Calculated properties

| Crystal | Symmetry | Method | Total magnetic moment per atom [Bohr magnetons per atom] |
|---|---|---|---|
| CaPb3TeS3 | Pm-3m | r2SCAN | 0.0 |